Simulation summary

PBEsol run on Ru (P63/mmc), solute Co on the (0001) surface, unreconstructed, with the B step (close-packed, with a triangular microfacet), on the vicinal (01-19) surface with terraces 10.5 Å wide on average, between A and B steps in turn, one Co per 8.1 Å of step, with Co in place of a top-layer Ru atom in the terrace's middle finished: local magnetic moment on Co = 1.2 Bohr magnetons